[revTPSS] dimanganese antimonide (Mn2Sb) (P4/nmm) (remark: not the ground state): density of states within about 0.2 eV of the Fermi level = 0.822 states/eV per atom, spin polarisation near the Fermi level = -36.80 %, largest spin moment on one atom = 3.069 μB; vs measured: ordered moment 3.9 μB (for Mn, site II, neutron diffraction)
[LDA] Pt4GeSi3 (Pm), ε_[100] = -1%, uniaxial: density of states within about 0.2 eV of the Fermi level = 0.232 states/eV per atom, energy relative to the unstrained cell = 0.790 meV/atom, uniaxial stress, positive in tension = -1.701 GPa
[r²SCAN] BaFe2PAs (I4mm), ε_[110] = +2.4%, uniaxial: density of states within about 0.2 eV of the Fermi level = 0.546 states/eV per atom, energy relative to the unstrained cell = 5.146 meV/atom, uniaxial stress, positive in tension = 3.784 GPa
[GGA-PBEsol] PdNi3GeSi3 (Pm): density of states within about 0.2 eV of the Fermi level = 0.265 states/eV per atom
[WC] CaZrPd4Bi2 (R-3m), under biaxial strain of +1.5% in the (0001) plane: density of states within about 0.2 eV of the Fermi level = 0.268 states/eV per atom
[GGA-PBEsol] CrBi2S2Te2, ultrathin sheet, both in-plane lattice constants changed by +3%: density of states within about 0.2 eV of the Fermi level = 0.545 states/eV per atom, spin polarisation near the Fermi level = 99.36 %, largest spin moment on one atom = 3.367 μB
[r²SCAN] B20 chromium monosilicide, under biaxial strain of +2% in the (001) plane: density of states within about 0.2 eV of the Fermi level = 1.019 states/eV per atom, energy relative to the unstrained cell = 13.09 meV/atom, mean in-plane stress, positive in tension = 8.466 GPa
[GGA-PBE] Pd2AuIn (Fm-3m): density of states within about 0.2 eV of the Fermi level = 0.367 states/eV per atom, mean Fermi velocity = 9.270 10⁵ m/s